At the rev-vdW-DF2 level, atomic C adsorbed on Ir(111) shows a nearest surface Ir distance from adsorbate C of 1.93 Å.